Computed values

Task: estimate the transition-state theory on r2SCAN+rVV10 result for tricarbonyl(trimethylenemethane)ruthenium adsorbed on a full inhibitor layer of bis(dimethylamino)dimethylsilane (bound by SiMe2(NMe2)2 → SiC4H12N* + C2H6N*; 1.3 per nm²), less one molecule per cell, on bare C54-phase TiSi$_2$(001) (cell footprint 1.57 nm², gas pressure set to 10 Pa) (remark: not checked against measurements; the slab has a lower form; with estimated vibrations).
Answer: log10 of the equilibrium fractional coverage by the intact molecule, ignoring reactions (250 °C) 0.0

Q: What does transition-state theory on r2SCAN+rVV10 give for RuO4 adsorbed on a full inhibitor layer of 2,2,6,6-tetramethyl-3,5-heptanedione (enol) (bound by Hthd + OH* → C11H19O2* + H2O; 1.4 per nm²) on amorphous SiO$_2$ with 4.1 OH/nm² (cell footprint 1.45 nm², gas pressure set to 10 Pa) (remark: not checked against measurements; one patch of a glass that a learned potential made; the reference layer relaxed to a lower form; the slab has a lower form; with estimated vibrations)?
A: The log10 of the equilibrium fractional coverage by the intact molecule, ignoring reactions (250 °C) is -7.4.

Task: estimate the transition-state theory on ωB97M-V//r2SCAN+rVV10 result for HfCl4 adsorbed on a full inhibitor layer of (dimethylamino)trimethylsilane (bound by SiMe3(NMe2) + H* → SiC3H9* + C2H7N; 3.4 per nm²), less one molecule per cell, on amorphous TiO2 with 4.1 OH per nm² (1.46 nm² cell, gas at 10 Pa) (remark: not checked against measurements; one patch of a glass that a learned potential made; with estimated vibrations).
Answer: log10 of the equilibrium fractional coverage by the intact molecule, ignoring reactions (250 °C) 0.0

Task: estimate the transition-state theory on rev-vdW-DF2//r2SCAN+rVV10 result for MoCl5 adsorbed on a full inhibitor layer of acetylacetone (enol) (bound by Hacac → C5H7O2* + ½ H2; 2.5 per nm²), less one molecule per cell, on clean ruthenium (0001) surface (cell footprint 1.57 nm², gas pressure set to 10 Pa) (remark: not checked against measurements; with estimated vibrations).
Answer: log10 of the equilibrium fractional coverage by the intact molecule, ignoring reactions (400 °C) 0.0

Task: estimate the transition-state theory on r2SCAN+rVV10 result for trimethylaluminium adsorbed on Cu2O(100) with 5.6 bridging OH per nm² (a model of copper's native oxide) (1.43 nm² cell, gas at 10 Pa) (remark: not checked against measurements).
Answer: log10 of the equilibrium fractional coverage by the intact molecule, ignoring reactions (250 °C) -0.7

Task: estimate the transition-state theory on optB88-vdW//r2SCAN+rVV10 result for pyridine adsorbed on pristine (100) surface of TiN (cell footprint 1.16 nm², gas pressure set to 10 Pa) (remark: not checked against measurements).
Answer: log10 of the equilibrium fractional coverage by the intact molecule, ignoring reactions (250 °C) -3.8

Q: What does transition-state theory on ωB97M-V//r2SCAN+rVV10 give for MoO2Cl2 adsorbed on a full inhibitor layer of butyl(dimethylamino)dimethylsilane (bound by SiMe2(nBu)(NMe2) + H* → SiC6H15* + C2H7N; 2.7 per nm²) on amorphous Al$_2$O$_3$ with 7.2 OH/nm² (cell footprint 1.11 nm², gas pressure set to 10 Pa) (remark: not checked against measurements; one patch of a glass that a learned potential made; the slab has a lower form; with estimated vibrations)?
A: The log10 of the equilibrium fractional coverage by the intact molecule, ignoring reactions (400 °C) is -9.7.

Q: What does transition-state theory on rev-vdW-DF2//r2SCAN+rVV10 give for MoCl5 adsorbed on a full inhibitor layer of aniline (bound by aniline + OH* → C6H6N* + H2O; 3.9 per nm²) on amorphous Ta$_2$O$_5$ with 4.7 OH/nm² (cell footprint 1.27 nm², gas pressure set to 10 Pa) (remark: not checked against measurements; its electronic state is in doubt; one patch of a glass that a learned potential made; the adsorbed precursor is ionized, so this holds only at about one per cell; the slab has a lower form; with estimated vibrations)?
A: The log10 of the equilibrium fractional coverage by the intact molecule, ignoring reactions (400 °C) is -8.2.

Q: What does transition-state theory on rev-vdW-DF2//r2SCAN+rVV10 give for tricarbonyl(trimethylenemethane)ruthenium adsorbed on a full inhibitor layer of trimethoxy(propyl)silane (bound by Si(nPr)(OMe)3 + H* → SiC5H13O2* + CH4O; 2.5 per nm²) on amorphous HfO$_2$ with 6.7 OH/nm² (cell footprint 1.19 nm², gas pressure set to 10 Pa) (remark: not checked against measurements; one patch of a glass that a learned potential made; with estimated vibrations)?
A: The log10 of the equilibrium fractional coverage by the intact molecule, ignoring reactions (250 °C) is -10.3.

Task: estimate the transition-state theory on HSE06-D3(BJ)//r2SCAN+rVV10 result for tricarbonyl(trimethylenemethane)ruthenium adsorbed on a full inhibitor layer of butanethiol (bound by BuSH + OH* → C4H9S* + H2O; 5.2 per nm²) on amorphous InGaZnO$_4$ with 6.9 OH/nm² (cell footprint 1.16 nm², gas pressure set to 10 Pa) (remark: not checked against measurements; one patch of a glass that a learned potential made; the slab has a lower form; with estimated vibrations).
Answer: log10 of the equilibrium fractional coverage by the intact molecule, ignoring reactions (250 °C) -9.4

Q: What does transition-state theory on rev-vdW-DF2//r2SCAN+rVV10 give for MoCl5 adsorbed on a full inhibitor layer of pyrrole (bound by pyrrole → C4H4N* + ½ H2; 4.6 per nm²) on clean molybdenum (110) surface (cell footprint 1.54 nm², gas pressure set to 10 Pa) (remark: not checked against measurements; each molecule is taken to wait as the bound ion; the adsorbed precursor is ionized, so this holds only at about one per cell; with estimated vibrations)?
A: The log10 of the equilibrium fractional coverage by the intact molecule, ignoring reactions (400 °C) is -0.3.

Task: estimate the transition-state theory on rev-vdW-DF2//r2SCAN+rVV10 result for (cyclopentadienyl)tris(dimethylamido)hafnium adsorbed on a full inhibitor layer of butanoic acid (bound by nPrCOOH → C4H7O* + O* + ½ H2; 4.0 per nm²), less one molecule per cell, on bare W(110) (1.48 nm² cell, gas at 10 Pa) (remark: not checked against measurements; with estimated vibrations).
Answer: log10 of the equilibrium fractional coverage by the intact molecule, ignoring reactions (250 °C) -5.8

Q: What does transition-state theory on rev-vdW-DF2//r2SCAN+rVV10 give for (cyclopentadienyl)tris(dimethylamido)hafnium adsorbed on a full inhibitor layer of acetylacetone (enol) (bound by Hacac + NH2* → C5H7O2* + NH3; 3.4 per nm²), less one molecule per cell, on a-Si$_3$N$_4$ with 4.3 NH$_2$/nm² and 4.3 NH/nm² (cell footprint 1.16 nm², gas pressure set to 10 Pa) (remark: not checked against measurements; one patch of a glass that a learned potential made; the slab has a lower form; with estimated vibrations)?
A: The log10 of the equilibrium fractional coverage by the intact molecule, ignoring reactions (250 °C) is -8.6.

Task: estimate the transition-state theory on optB88-vdW//r2SCAN+rVV10 result for tetrakis(dimethylamido)hafnium adsorbed on a full inhibitor layer of 1-octanethiol (bound by OctSH → C8H17S* + ½ H2; 6.1 per nm²) on clean copper (111) surface (cell footprint 1.48 nm², gas pressure set to 10 Pa) (remark: not checked against measurements; with estimated vibrations).
Answer: log10 of the equilibrium fractional coverage by the intact molecule, ignoring reactions (250 °C) -9.1

Task: estimate the transition-state theory on rev-vdW-DF2//r2SCAN+rVV10 result for aniline adsorbed on Si(100)-(2×1) with one Si–OH and one Si–H per dimer and all Si–OH sites along the same edge of the row (cell footprint 1.18 nm², gas pressure set to 10 Pa) (remark: not checked against measurements).
Answer: log10 of the equilibrium fractional coverage by the intact molecule, ignoring reactions (250 °C) -7.1

Task: estimate the transition-state theory on rev-vdW-DF2//r2SCAN+rVV10 result for Mo(CO)6 adsorbed on wurtzite-structure (B4) CoO(0001) with 5.7 bridging OH per nm², standing in for the native oxide of cobalt (cell footprint 1.40 nm², gas pressure set to 10 Pa) (remark: not checked against measurements; this method nearly closes the oxide's gap).
Answer: log10 of the equilibrium fractional coverage by the intact molecule, ignoring reactions (250 °C) -10.0